Computed values

[DFT-PBE] ordered HgS0.75Se0.25 (P3m1) (remark: doubtful): formation energy per atom = -0.20 eV/atom